Computed values

CeCoIn5 (P4/mmm)
functional: vdW-DF2
shear modulus (isotropic average): 24.9 GPa
E_iso: 63.6 GPa
orientation-averaged Poisson's ratio: 0.276
single-crystal elastic constant C11: 81.2 GPa
single-crystal elastic constant C12: 29.1 GPa
single-crystal elastic constant C13: 31.2 GPa